Cu23MnO24 in P-1 | r2SCAN+U | shear modulus μ: 25 GPa | tensile modulus: 71 GPa
potassium manganate (K2MnO4) in No. 62 | r2SCAN+U | shear modulus μ: 14 GPa | tensile modulus: 36 GPa
Ni2V4O9 in Cc | r2SCAN+U | shear modulus μ: 89 GPa | tensile modulus: 233 GPa
magnesium phosphide (Mg3P2) in No. 164 | r2SCAN+rVV10 | shear modulus μ: 32 GPa | tensile modulus: 82 GPa
Cs3Mn2Br7 in No. 139 | r2SCAN+rVV10 | shear modulus μ: 9 GPa | tensile modulus: 23 GPa
CuGa5Se8 in P-42m | r2SCAN+rVV10 | shear modulus μ: 28 GPa | tensile modulus: 71 GPa
Y7CuMn8Te8O48 in P1 | r2SCAN+U | shear modulus μ: 62 GPa | tensile modulus: 163 GPa
Ta5N6 in P63/mcm | r²SCAN | shear modulus μ: 181 GPa | tensile modulus: 453 GPa
TiNb4In in No. 8 | r²SCAN | shear modulus μ: 49 GPa | tensile modulus: 131 GPa
SrAl2Te4 in P4/nbm | r2SCAN+rVV10 | shear modulus μ: 18 GPa | tensile modulus: 45 GPa
BaGd2Te4 in Pnma | r²SCAN | shear modulus μ: 20 GPa | tensile modulus: 52 GPa
Ga4AlN5 in I-4m2 | r²SCAN | shear modulus μ: 116 GPa | tensile modulus: 292 GPa
GaCrTeO6 in P42nm | r²SCAN | shear modulus μ: 117 GPa | tensile modulus: 298 GPa
Cr2GaN MAX phase | r²SCAN | shear modulus μ: 111 GPa | tensile modulus: 268 GPa
MgZrAu4 in No. 12 | r²SCAN | shear modulus μ: 44 GPa | tensile modulus: 119 GPa
Td-NbIrTe4 in Pmn21 | r2SCAN+rVV10 | shear modulus μ: 20 GPa | tensile modulus: 52 GPa